Computed values

compound	space group	case	functional	remark	common logarithm of the c-axis net-transport diffusivity (not the tracer value) of whole formula units in cm²/s at 100 °C	common logarithm of the c-axis net-transport diffusivity (not the tracer value) of whole formula units in cm²/s at 300 °C	common logarithm of the c-axis net-transport diffusivity (not the tracer value) of whole formula units in cm²/s at 400 °C
Pd2Si	P-62m	0.2 at.% excess Pd	PBEsol + transition-state theory with r2SCAN vibrations	the same calculation in r2SCAN missed its lab check on diffusion in compounds; the vibrations may not be converged with the k-points; may not be converged with the cell's size; the crystal distorts easily, so it may depend on the cell; may be far off, as the crystal is nearly unstable; a lower path may exist	-14.7	-11.5	-10.7